Crystal, Symmetry, Functional, Volume [Å3/atom]
Cu2GeMgSe4, I-4, r2SCAN+rVV10, 22.3